Sn3GeO8 in Immm, N substituting for O (site 3 of 3), 1 in 16 / DFT-PBEsol / substitution energy E_sub 4.44 eV
RbAu4In2 in I4/mcm, Cs_Rb, site fraction 1/4 / PET-OMAD-S (machine-learned potential) / substitution energy E_sub 0.13 eV
VNb2CN2 in P-6m2, Bi substituting for V, 1 in 4 / SCAN (remark: doubtful: it includes the strain energy of another functional's geometry) / substitution energy E_sub 7.48 eV
In3GaO6 in R3, N_O (site 2 of 2), site fraction 1/24 / SevenNet-0 (machine-learned potential) / substitution energy E_sub 4.44 eV